Simulation summary

With HSE06 on r2SCAN geometries, we obtain for a Ga atom (bonded to 5 O at 1.87 to 2.15 Å) in amorphous multicomponent oxide with In, Ga and Zn cations in a mole ratio of 2:3:1 (melt-quench model no. 7, without defects) (remark: such values missed their lab check; a learned potential made the glass) a ⁷¹Ga C_Q of 30.8 MHz.

Calculations on Zr diffusing interstitially in sinoite (Si₂N₂O) (path: the lowest for long-range travel along one line, charge +2) with DFT (PBEsol) (remark: the supercell may bias an open shell's anisotropy; not checked against measurements) yield a dE_m/dε for in-plane biaxial strain, (001) plane (ε > 0 in tension) of -86 meV/% and a strain derivative of the migration barrier for uniaxial stress along [100] (tensile strain positive) of -15 meV/%.

With PBEsol + non-self-consistent spin-orbit coupling on rescaled r2SCAN geometries, we obtain for a freestanding 0.65-nm-thick (11-20)-oriented thin film of molybdenum phosphide (MoP) (space group P-6m2, #187) (4 atomic layers thick, top surface covered by an ordered oxygen overlayer at 5.6 atoms nm⁻²) (remark: a lower magnetic state may have been missed; functionals differ widely on its moments) a DOS(E_F) normalised by the number of atoms in the conductor of 0.575 states/(eV atom).

Calculations on the surface reaction SiCl₃* → SiCl₂* + Cl* on nickel-terminated δ-Ni₂Si(100) (axes b < a < c) precovered with 13.4 silicon atoms/nm² (surface cell area 1.05 nm²) with RPBE//rev-vdW-DF2 (remark: the surface itself rearranges; the layer rearranges into a higher form than its reference, and a lower one may exist; the barrier may be too high, as the path starts above the reactants' lowest state; the saddle has no imaginary mode on a rigid slab) yield a transition-state energy relative to the separately adsorbed products of 1.29 eV.

Calculations on hydrogen interstitial defect in a-In-Sn-O, In/Sn = 5/1 (averaged over sites) with HSE06 hybrid DFT (remark: a learned potential made the glass; not checked against measurements) yield a lowest single-hop barrier for proton transfer to another O, charge +1 of 0.64 eV.

Calculations on the reactant-side complex along the gas-phase abstraction path from W(CH₃)₆ + CH₃ to W(CH₂)(CH₃)₅ + CH₄ (in the doublet electronic state) with PBE0-D3(BJ)//ωB97X-D3(BJ) (remark: not checked against measurements) yield a ΔH_298 with respect to the isolated reactants of -1.5 kJ mol⁻¹.

With r2SCAN meta-GGA, we obtain for C on O's site next to interstitial Ga in beta-Ga2O3 (space group C2/m) (charge +3, at a 3-fold site of O, C1 symmetry) a C-O bond distance at the defect site of 1.553 angstrom and a net μ_spin of 0 μB.

With r2SCAN+rVV10, we obtain for zinc blende Al0.67Sc0.33N with Ca on 4.17% of the cation sites and Hf on 4.17% of the cation sites (stress-free, one quasi-random Al28Sc16Hf2Ca2N48 cell) (remark: not checked against measurements) an energy above the wurtzite phase of 125.3 meV per formula unit.

Calculations on Pb on Sc's site in ScAl7N8 (space group Cm) (an ordered alloy) with DD-RSH-CAM (remark: spin-orbit coupling matters here, and is left out; a charge may not be stable; this method missed its lab check) yield a (+/0) charge transition level above the VBM of 4.36 eV, a (+/0) charge transition level below the CBM of 1.64 eV, a (0/−) charge transition level above the VBM of 4.41 eV and a (0/−) charge transition level below the CBM of 1.59 eV.

Calculations on the third transition state in the aqueous cleavage of the Si-O bond of Si(OH)2-O in the ring Si(OH)2O(SiH2O)4 (a cluster model of SiO2) by H3PO4 with H3O⁺ (3 further explicit waters, etchant at 1 mol/L, its parts already together, associative path; at this point: Si-O breaks) with B3LYP-D4/C-PCM (remark: the vibrations don't confirm a saddle) yield a r(Si–O_leaving) of 2.536 angstrom and an abs(ν_imag) of 24 cm⁻¹.

With DFT (PBEsol), we obtain for Pt on Ga's site in wurtzite GaN (space group P63mc) (charge -1, 2 unpaired electrons) (remark: its small supercell probably lowers the symmetry) a shortest Pt–N interatomic distance of 2.05 angstrom, a k_stretch(Pt–N) for the nearest N of 8.0 eV/Å², a d(Pt–N) for the 2nd–4th nearest N atoms of 2.18 angstrom and a k_stretch(Pt–N) for the 2nd–4th closest N atoms to Pt of 5.2 eV/Å².

Calculations on the ligand transfer F* + AlCl(CH3)2 → Cl* + AlF(CH3)2, which hands Cl to a top Sc atom (originally bonded to 5 F; already with 1 Cl in place of as many F) on ScF3(100) at its fivefold site (1.62 nm² cell) with rev-vdW-DF2//r2SCAN+rVV10 (remark: r2SCAN+rVV10 missed its lab check on barriers; a higher saddle may lie on the way; a lower path may exist; other bonds change too; the saddle covers only part of the step; the saddle may be that of another motion) yield a reaction barrier with respect to the adsorbed reactant of 1.14 eV, a transition state energy with respect to the separated reactants of -0.77 eV and an E_TS − E_products(ads) of 0.36 eV.

Calculations on the reaction Cu(hfac)(cod)* → Cu(hfac)* + cod* on Al-terminated θ-CuAl2(001) precovered with 21.9 Cu per nm² (1.83 nm² cell, cod: 1,5-cyclooctadiene, hfac: hexafluoroacetylacetonate) with r2SCAN+rVV10//rev-vdW-DF2 (remark: the same calculation in rev-vdW-DF2 missed its lab check on clean surfaces' barriers; the surface itself rearranges; the layer rearranges into a lower form than its reference; an adsorbed state may be short-lived; it may split as it lands; the barrier may be far too high, as the path may not begin at the reactant's lowest pose; counts from the reactant's rearranged layer; the top may be too high, as its layer is in a higher form than the reactant's; the layer is metastable; only an estimate, as no saddle converged) yield an E_a from the adsorbed reactant of 0.24 eV.

With HSE06 hybrid DFT, we obtain for Cr incorporated on the La sublattice (Cr_La) in hexagonal La₂O₃ (net magnetization 4 μB (q = -1), 5 μB (q = -2), metastable geometry for q = -1) (remark: one charge is never the lowest (negative U); the spin is unsure) a (−/2−) charge transition level above the VBM of 4.28 eV and a (−/2−) charge transition level below the CBM of 0.96 eV.

Calculations on Pd incorporated on the Ti sublattice (Pd_Ti) in tetragonal BaTiO₃ with r2SCAN meta-GGA (remark: the perfect host is probably unstable at 0 K) yield a QTAIM charge of the Pd atom with the defect in the 0 charge state of 1.48 e, a QTAIM charge of the Pd atom with the defect in the -1 charge state of 1.28 e, a QTAIM charge of the Pd atom with the defect in the -2 charge state of 1.08 e and a QTAIM charge of the Pd atom with the defect in the -3 charge state of 0.72 e.

With r2SCAN meta-GGA, we obtain for an O atom (neighbours Ga at 1.84 Å (which has 4 O), Ga at 1.98 Å (3 O), In at 2.22 Å (6 O); 3.14 Å from the defect) at an O vacancy (charge 0; the missing O was bonded to 1 In and 2 Ga; nearest metals In at 1.8 Å, Ga at 1.8 Å, Ga at 3.0 Å, Ga at 3.1 Å and Ga at 3.5 Å) in amorphous In-Ga oxide (In:Ga = 1:5) (remark: not checked against measurements; a learned potential made the glass; with the core hole its sign may differ) an initial-state O 1s core-level shift (CLS) from the mean O binding energy in the defect-free film of -0.08 eV and an initial-state ΔBE(O 1s) vs. the same atom without the defect of -0.57 eV.

Calculations on an O atom (bonded to 1 In and 3 Zn; 3.90 Å from the defect) at interstitial H (charge +1; as a hydroxyl; nearest metals In at 2.5 Å, In at 2.5 Å, In at 2.6 Å, In at 2.7 Å and In at 3.5 Å) in amorphous In-Zn-O with In:Zn = 1:2 with LAK on r2SCAN geometries (remark: such values missed their lab check; a learned potential made the glass; includes a lasting rearrangement of the glass) yield a ¹⁷O quadrupole coupling constant (C_Q) of 2.22 MHz.

With HSE06 on r2SCAN geometries, we obtain for a Zn atom (bonded to 4 O at 1.93 to 2.01 Å) in amorphous Ga-Zn oxide (Ga:Zn = 1:5) (defect-free, quenched sample 6) (remark: such values missed their lab check; a learned potential made the glass) a C_Q (e²qQ/h) of ⁶⁷Zn of -13.6 MHz.

With r2SCAN ΔSCF on r2SCAN+rVV10 geometries, we obtain for a C atom (bonded to 3 H and N; one of 6 alike) of intact adsorbed HfCp(NMe2)3 on clean Cu₂O(111) (θ = 0.81 nm⁻²) (remark: its lab check passed, but had no case like this; another termination may be more stable; the surface is metastable, as it has a lower form; partly dissociated, with a bond stretched by over 18%) a C 1s BE (vs. E_vac of the adsorbate-free surface, one-point calibration to experiment) of 290.23 eV.

With r2SCAN molecular dynamics, we obtain for the recoil ejection of CuO from the surface of O-modified Cu(111) (6.1 O nm⁻² added to the bare surface) (outward-normal kick to the whole CuO group incl. shared ligands, 9 Cu-Cu and 2 O-Cu bonds to the surface, Cu 1.13 Å below the highest atom, 0.66 nm² cell, 0 K, single trajectory at 7.654 eV recoil) a CuO center-of-mass kinetic energy along the surface normal at 13.5 fs of 6.49 eV, a CuO center-of-mass kinetic energy along the surface normal at 26.33 fs of 4.97 eV, a CuO center-of-mass kinetic energy along the surface normal at 42.09 fs of 3.33 eV, a CuO center-of-mass kinetic energy along the surface normal at 61.57 fs of 2.61 eV, a CuO center-of-mass kinetic energy along the surface normal at 80.65 fs of 3.35 eV and a CuO center-of-mass kinetic energy along the surface normal at 98.5 fs of 2.04 eV.

With r2SCAN meta-GGA, we obtain for N migration by the interstitial mechanism in RuTi (space group Pm-3m) (at the highest saddle for diffusion in three dimensions, N next to 2 Ti and 4 Ru) a lower local-mode energy ħω_⊥ of nitrogen transverse to the path (frozen host) of 48 meV and an upper local-mode energy ħω_⊥ of nitrogen transverse to the path (frozen host) of 103 meV.

Calculations on the surface step Si₃H₈(ads) → SiH₃SiH₂(ads) + SiH₃(ads) on Ni/Si-terminated NiSi(111) with a preadsorbed PF₃ coverage of 2.6 nm⁻² (surface cell area 1.16 nm²) with r2SCAN+rVV10//rev-vdW-DF2 (remark: the same calculation in rev-vdW-DF2 missed its lab check on clean surfaces' barriers; an adsorbed state may be short-lived; the layer rearranges into a higher form than its reference, and a lower one may exist; a lower path, on which other bonds change too, may exist) yield an E_a from the adsorbed reactant of 0.97 eV.

Calculations on the gas-phase dissociative electron attachment e⁻ + MnEt(CO)5 → MnEt(CO)4⁻ (rearranged) + CO with B2GP-PLYP-D3(BJ)//ωB97X-D3(BJ) (remark: not checked against measurements) yield a thermochemical threshold at 0 K of -0.90 eV.

With HSE06 hybrid DFT, we obtain for Ir incorporated on the Al sublattice (Ir_Al) in sapphire (Al₂O₃) (charge +3, spin 3/2, about C3 symmetry, nucleus: O with 4 Al at 1.83 to 2.03 Å, 3.48 Å from the atom with the most spin, mean of 3 alike) a l = 1 component of the spin population in the atom's PAW sphere of 0.015 electrons.